Computed values

Formula, Space group, Case, Functional, Result, lab value
CdSnSbP, Cc, "(110) surface, ending in half a plane of Sb over Cd and, on the other side, ending in half a plane of Sb over Cd, Sb and Sn", r²SCAN+rVV10, mean surface energy 0.63 J/m²; mean tensile surface stress averaged over directions 1.7 N/m, -
tetragonal IrFe3(100) surface, P4/mmm, "2 Fe termination above FeIr and, on the other side, FeIr termination above 2 Fe", r²SCAN, mean surface energy 2.53 J/m²; mean tensile surface stress averaged over directions 2.5 N/m, -
tetragonal Bi2Sc2Ba2S(101) surface, I4/mmm, "Bi termination above Sc and, on the other side, Ba termination above ScS", r²SCAN+rVV10, mean surface energy 0.78 J/m²; mean tensile surface stress averaged over directions 0.4 N/m, -
cubic Al20Ti2La(111) surface, Fd-3m, "3 Al termination above TiAl3 and, on the other side, La termination above 3 Al", r²SCAN, mean surface energy 1.15 J/m²; mean tensile surface stress averaged over directions 2.1 N/m, -
B2 RuSc(100) surface, Pm-3m, "Ru termination above Sc and, on the other side, Sc termination above Ru", r²SCAN, mean surface energy 2.27 J/m²; mean tensile surface stress averaged over directions 0.7 N/m, -
rhombohedral ZrNb3P6O24(10-14) surface, R3, "Nb2O4 termination above O and, on the other side, ZrNbO4 termination above O", r²SCAN, mean surface energy 1.17 J/m²; mean tensile surface stress averaged over directions 0.3 N/m, -
orthorhombic PtYGe(100) surface, Pnma, "2 Y termination above Ge and, on the other side, Ge termination above Pt", r²SCAN, mean surface energy 1.60 J/m²; mean tensile surface stress averaged over directions 1.2 N/m, -
monoclinic Bi2Rh2La(001) surface, P21/m, "Rh termination above 2 Bi and, on the other side, La termination above Bi", r²SCAN, mean surface energy 0.96 J/m²; mean tensile surface stress averaged over directions 0.2 N/m, -
Fe3CoSi4, R3, "(01-12) surface, ending in half a plane of Si over Si, FeSi and Fe and, on the other side, ending in half a plane of Si over FeSi and Co", r²SCAN, mean surface energy 2.23 J/m²; mean tensile surface stress averaged over directions 1.6 N/m, -
Sc8CoNi2, C2/m, "(100) surface, ending in Sc over Sc and Co and, on the other side, ending in Sc over Ni, Sc and Sc", r²SCAN, mean surface energy 1.41 J/m²; mean tensile surface stress averaged over directions 2.0 N/m, -
cubic SiO2(100) surface, I-43m, "half a layer of O termination above O and, on the other side, half a layer of O termination above Si", r²SCAN, mean surface energy 1.82 J/m²; filled surface states above valence top 2.72 eV; empty surface states below conduction bottom 1.91 eV; mean tensile surface stress averaged over directions 0.8 N/m, "SiO2 (amorphous): mean surface energy = 0.259 J/m² (296 K, surface in air, HF solution calorimetry)"
tetragonal TiSc4N5(001) surface, I4/mmm, "ScN termination above TiN and, on the other side, ScN termination above ScN, ScN and TiN", r²SCAN, mean surface energy 1.34 J/m²; mean tensile surface stress averaged over directions 2.9 N/m, -
LuCuIn, P-62m, "(11-21) surface, ending in 2 Cu over 2 Lu and, on the other side, ending in CuIn over Lu", r²SCAN, mean surface energy 1.25 J/m²; mean tensile surface stress averaged over directions 1.1 N/m, -
ScTi2Sn, Cmcm, "(110) surface, ending in Ti over Ti and Sc and, on the other side, ending in Sc over Sn", r²SCAN, mean surface energy 1.90 J/m²; mean tensile surface stress averaged over directions 0.5 N/m, -
cubic Laves phase Ru2Th(111) surface, -, "half a layer of Th termination above Ru and, on the other side, half a layer of Th termination above 3 Ru", r²SCAN, mean surface energy 1.83 J/m²; mean tensile surface stress averaged over directions 2.7 N/m, -
SrCa2Zn4, Immm, "(101) surface, ending in Sr over Ca and, on the other side, ending in Ca over Zn", r²SCAN, mean surface energy 0.73 J/m²; mean tensile surface stress averaged over directions 0.5 N/m, -
tetragonal Ru5Ta3B2(110) surface, P4/mbm, "half a layer of Ru termination above B and, on the other side, half a layer of Ru termination above Ta2Ru2B2", r²SCAN, mean surface energy 3.10 J/m²; mean tensile surface stress averaged over directions 2.3 N/m, -
cubic AgTe3(110) surface, Im-3m, "AgTe termination above 2 Te and, on the other side, 2 Te termination above AgTe", r²SCAN+rVV10, mean surface energy 0.46 J/m²; mean tensile surface stress averaged over directions 0.3 N/m, -
β-CuPd(100) surface, -, "Pd termination above Cu and, on the other side, Cu termination above Pd", r²SCAN, mean surface energy 1.90 J/m²; mean tensile surface stress averaged over directions 1.9 N/m, -
Cr4As3, Cm, "(20-1) surface, ending in As over Cr and, on the other side, ending in Cr over CrAs", r²SCAN, mean surface energy 0.91 J/m²; mean tensile surface stress averaged over directions 0.7 N/m, -
L10 PtFe(100) surface, -, "Fe termination above Pt and, on the other side, Pt termination above Fe", r²SCAN, mean surface energy 2.18 J/m²; mean tensile surface stress averaged over directions 0.3 N/m, -
orthorhombic GaFeO3(112) surface, Pna21, "half a layer of O termination above O, Ga, Ga, 2 O (out of 3 O) and FeO and, on the other side, O (out of 3 O) termination above GaO, half a layer of O and Fe2O4", r²SCAN+U, mean surface energy 1.37 J/m²; mean tensile surface stress averaged over directions 0.9 N/m, -
tetragonal GaFeMn(101) surface, I4mm, "Fe termination above Ga and, on the other side, Mn termination above Ga", r²SCAN, mean surface energy 1.64 J/m²; mean tensile surface stress averaged over directions 0.6 N/m, -
TmFe4B, P6/mmm, "(10-10) surface, ending in Tm2Fe2 over FeB and, on the other side, ending in FeB over 4 Fe", r²SCAN, mean surface energy 2.24 J/m²; mean tensile surface stress averaged over directions 1.3 N/m, -